DFT results

GaInSe₂ [R3m] by PET-MAD-S 1.6+D3(BJ) (machine-learned potential) -> atomic volume 26.8 Å3/atom
Mg2ZnPb2 [P2/c] by GGA-PBEsol -> atomic volume 25.0 Å3/atom